First-principles data

r²SCAN+rVV10 run on Cs₂NbAtBr₅ (Fmm2, #42) finished: electron effective mass along c = 0.90 m_e, effective mass of electrons along the crystallographic a axis = 1.2 m_e
DFT (r2SCAN) run on CaGdCuSeS₂ (Cmcm, #63) finished: effective mass of electrons along the crystallographic a axis = 0.36 m_e, conduction-band effective mass along b = 1.8 m_e, electron effective mass along c = 3.2 m_e